Simulation summary

the hexagonal GdNiP (0001) surface (No. 194) (outermost layer half a plane of Gd, subsurface NiP, pattern: 2 of 2 that end so) was studied in DFT-r2SCAN, where its outer atoms move out from slab middle (Gd) equals -0.30 Å.

The (100) surface of Mg2Ga5 (I4/mmm) (ending in MgGa over 3 Ga) was studied in DFT-r2SCAN, where its outer atoms move out from slab middle (Mg) equals -0.08 Å and its outer atoms move out from slab middle (Ga) equals -0.27 Å.

Within DFT-r2SCAN, the orthorhombic Ba(NO₃)Cl (100) surface (No. 62) (outermost layer O, subsurface half a plane of N, 2 O, Cl and Ba) is found to have an outer atoms move out from slab middle (O) of -0.31 Å.

The (100) surface of Lu2Cu2O5 (Pna21) (ending in half a plane of O over Cu, Lu, half a plane of O, O, 2 O, Lu, Cu, Cu, Lu, 2 O, O, 2 O, Lu, Cu, Cu, Lu, 2 O, O, 2 O, Lu, Cu, Cu, Lu, 2 O and O) was studied in DFT-r2SCAN, where its outer atoms move out from slab middle (O) equals -0.11 Å.

Within r²SCAN+rVV10, the monoclinic C₆H₁₆Ag₂Cl₄N₂ (100) surface (No. 14) (outermost layer Ag, subsurface Cl) is found to have an outer atoms move out from slab middle (Ag) of -0.68 Å.

Within DFT-r2SCAN, the (110) surface of CsYP2O7 (P21/c) (ending in O over CsO and Cs) is found to have an outer atoms move out from slab middle (O) of 0.05 Å.

the rhombohedral Y₆ZrO₁₂ (101̄1) surface (No. 148) (outermost layer O, subsurface O and Y) was studied in DFT-r2SCAN, where its outer atoms move out from slab middle (O) equals 0.02 Å.

Within DFT-r2SCAN, the monoclinic BaUTiO₆ (100) surface (No. 14) (outermost layer Ba, subsurface O) is found to have an outer atoms move out from slab middle (Ba) of -0.37 Å.

the olivine-type Ca₂SnS₄ (100) surface (outermost layer Ca, subsurface 2 S) was studied in r²SCAN+rVV10, where its outer atoms move out from slab middle (Ca) equals -1.30 Å.

the rhombohedral Cu₃VTe₃Se (112̄0) surface (No. 160) (outermost layer half a plane of Cu₂Te₂, subsurface CuVTeSe) was studied in DFT-r2SCAN, where its outer atoms move out from slab middle (Cu) equals -0.31 Å and its outer atoms move out from slab middle (Te) equals 0.01 Å.

Within DFT-r2SCAN, the (001) surface of ErIrGa (Pnma) (ending in Er over Ir) is found to have an outer atoms move out from slab middle (Er) of -0.12 Å.

Within DFT-r2SCAN, the monoclinic AlPO₄·2H₂O (001) surface (No. 14) (outermost layer half a plane of H, subsurface O, H, O, O, PH, AlO, O, H, O and OH) is found to have an outer atoms move out from slab middle (H) of -0.09 Å.

Within DFT-r2SCAN, the (001) surface of SrCu2O3 (Cmmm) (ending in half a plane of Sr over Cu2O3) is found to have an outer atoms move out from slab middle (Sr) of -0.27 Å.

the tetragonal Ti₂ON (110) surface (No. 123) (outermost layer Ti₂ON, subsurface Ti₂ON) was studied in DFT-r2SCAN, where its outer atoms move out from slab middle (Ti) equals -0.14 Å, its outer atoms move out from slab middle (O) equals 0.12 Å and its outer atoms move out from slab middle (N) equals 0.13 Å.

Within DFT-r2SCAN, the orthorhombic LaMnN₂ (100) surface (No. 59) (outermost layer LaMnN₂, subsurface LaMnN₂) is found to have an outer atoms move out from slab middle (La) of -0.07 Å, an outer atoms move out from slab middle (Mn) of -0.21 Å and an outer atoms move out from slab middle (N) of -0.22 Å.

the orthorhombic SrGe₂B₂O₈ (001) surface (No. 62) (outermost layer Ge₂O₂, subsurface O) was studied in DFT-r2SCAN, where its outer atoms move out from slab middle (O) equals 0.41 Å and its outer atoms move out from slab middle (Ge) equals -0.83 Å.